{"compound": "CaNi2Ge", "space_group": "Pmmn", "method": "r2SCAN", "product of resistivity and electron mean free path along the least favourable axis [×10⁻¹⁶ Ω m²]": 100}
{"compound": "Y2Pt2Ag", "space_group": "P4/mbm", "method": "r2SCAN", "color coordinate L*": 73, "a* coordinate in CIELAB color space": 5, "CIELAB yellow-blue coordinate b*": -1, "metric chroma C*ab": 5}